PET-MAD-S 1.6 (machine-learned potential) gives trigonal sodium strontium rhodium fluoride NaSrRhF6 (space group P312) a single-crystal elastic constant C44 of 36.59 GPa, a νH of 0.344, a polycrystalline P-wave velocity of 4.578 km s⁻¹, a transverse elastic wave velocity in the polycrystal of 2.232 km s⁻¹ and a Debye temperature from elastic wave velocities of 302.1 K. BEEF-vdW gives tetragonal As2O2Se (space group I4/mmm) (remark: without LO-TO splitting) a highest-frequency Γ mode without LO–TO splitting of 421 cm^-1.